First-principles data

non-crystalline InGaZnO₄ formed by cooling at 270 kelvin per picosecond, O atom (bonded to 3 In and 1 Ga; to 2 In and 1 Ga without the defect; 3.55 Å from the defect) at an O vacancy holding one H (charge -1; as H on metal; the missing O was bonded to 2 In and 2 Zn; nearest metals Zn at 1.9 Å, In at 2.0 Å, In at 2.5 Å, Zn at 2.8 Å and In at 3.5 Å) by r2SCAN (remark: not checked against measurements; a learned potential made the glass; metals trap two of the electrons, and in HSE06 such forms are almost never as stable as charge +1; includes a lasting rearrangement of the glass; without the cell's charged background, about 0.2 eV higher per unit of positive charge; with the core hole its sign may differ) → initial-state O 1s core-level shift (CLS) from the mean O binding energy in the defect-free film 0.37 eV, initial-state O 1s core-level binding energy shift relative to the same atom in the defect-free structure 0.16 eV